Calculated properties

Task: estimate the r2SCAN+rVV10 result for NF3 adsorbed on amorphous Al2O3 with 7.2 F per nm² (coverage 0.90 per nm², intact) (remark: partly dissociated, with a bond stretched by over 18%; one small patch, and a learned potential made the glass; the surface is metastable, as it has a lower form; at best metastable, as a reacted form is lower in r2SCAN+rVV10).
Answer: shortest F(adsorbate)-Al(surface) bond length 1.93 Å and largest adsorption-induced change in F-N bond length 0.309 Å